formula  symmetry  system  theory  IP [eV]
NaClF2(01-12) surface  R-3m, no. 166  -  r²SCAN  7.03
TaMoO4(110) surface  P-42_1m, no. 113  -  r²SCAN+U  5.92
Be3Zr2O7  P-421m  (101) surface  r²SCAN  6.55
HB3O5(100) surface  P2_1, no. 4  -  r²SCAN  8.75